Computed values

1. RaMgF$_4$ (Cmc2$_1$, orthorhombic): r2SCAN shifted to the HSE06 gap refractive index n (λ → ∞) 1.51, clamped-ion dielectric permittivity ε(∞) 2.29, refractive index at 589 nm 1.52, birefringence in the long-wavelength limit 0.012, birefringence at 589 nm 0.012, Abbe's number 100
2. SrNiP (Cmce, orthorhombic): r2SCAN B$_0$ 78 GPa